Computed values

[r²SCAN] ReSrO3 [No. 12], (100) surface plane, 12.3 Å thick: ionization potential = 3.3 eV
[HSE] Ga8NP7 [No. 146], neutral Ga antisite on the P site (site 3 of 3), 32-atom host supercell, chemical potentials taken from the elemental phases: defect formation energy = 1.4 eV